Simulation summary

crystal; symmetry; method; formation enthalpy [eV/atom]
HfMoNiSi2; I-4m2; DFT-PBEsol; -0.5